[r²SCAN] Pd2SbSe3 (No. 4): volume per atom = 21.1 Å³ per atom
[r²SCAN] CoTa6C3S6 (C2/m): calculated energy gap = 0.00 eV
[r²SCAN+D4] β-bismuth(I) iodide: D_calc = 6.73 g cm⁻³, E_hull (compound itself excluded from the hull) = 10 meV atom⁻¹
[r²SCAN] CsTcO(OH)F2 (No. 62): ΔE_f = -2.11 eV per atom
[PBEsol+DMFT at 600 K with a fixed double counting] Ca3Co2Ni7 (No. 166), double counting: fixed, kelvin: 600: share of the density of states projected onto magnetic ions at the poorer gap edge in dynamical mean-field theory (0 if there is no gap or a wide band sets it) = 0.0 %
[r²SCAN+rVV10, harmonic] Sc2S3 (discandium trisulfide) (No. 71): softest optical mode frequency at the Γ point (r2SCAN, negative for an unstable mode) = 129 cm^-1, ω_max(Γ) (r2SCAN, no LO-TO splitting) = 332 cm^-1, lowest wavenumber of the cell-doubling phonons calculated with r2SCAN (negative if imaginary) = 57 cm^-1, frequency of the most unstable phonon mode from r2SCAN (negative, or 0 if all modes are stable) = 0 cm^-1, r²SCAN maximum phonon frequency ω_max = 427 cm^-1, mean vibrational frequency from the r²SCAN functional = 230 cm^-1
[r²SCAN] Li2MnF6 (lithium hexafluoromanganate(IV)) (No. 155): ΔE_f = -2.82 eV per atom
[r²SCAN] TaGeAs (No. 129): volume per atom = 16.9 Å³ per atom
[r²SCAN+rVV10] Li2EuSe2 (No. 164): net magnetic moment μ = 1.40 Bohr magnetons per atom
[GGA-PBE] KThBe2As3 (No. 107): calculated energy gap = 0.00 eV
[r²SCAN+rVV10] In2TaNb2S6 (No. 155): volume per atom = 21.6 Å³ per atom
[r²SCAN+rVV10] NaTi2VSe4 (No. 164): volume per atom = 19.8 Å³ per atom
[r²SCAN+rVV10] AgBiSnSe3 (No. 156): D_calc = 7.33 g cm⁻³, E_hull (compound itself excluded from the hull) = 25 meV atom⁻¹, cohesive energy of the solid = 3.24 eV per atom
[GGA-PBE] double perovskite Ca2LuSbO6: net magnetic moment μ = 0.00 Bohr magnetons per atom
[r²SCANh] Sr2BiScO6 (P21/c): calculated smallest valence-to-conduction band separation at the same k-point = 3.71 eV, calculated E_gap with SO coupling = 3.66 eV, D_calc = 6.37 g cm⁻³, E_hull (compound itself excluded from the hull) = -60 meV atom⁻¹
[r²SCAN] LiCu2F6 (C2): max. atomic moment = 1.08 μB, saturation magnetisation μ_0M_s = 0.00 T